First-principles data

Task: estimate the HSE06 result for oxygen interstitial in an amorphous HfO2 capacitor stack with W(110) electrodes (N = 8.8×10¹³ cm⁻², 1.2 Å from the electrode's outermost plane at interface 1) (remark: one site in one model; includes a wider rearrangement of the stack; only its sign was checked against measurements).
Answer: shift of the electron barrier (positive if the effective work function rises) 0.03 eV